Task: estimate the GGA-PBEsol result for TiCo [No. 221].
Answer: magnetization M 0.34 Bohr magnetons per atom

Task: estimate the PBE+D3(BJ) result for a nanosheet of BiSbSe2Te (+4% uniaxial strain along the shortest lattice vector).
Answer: electron affinity (EA) 4.89 eV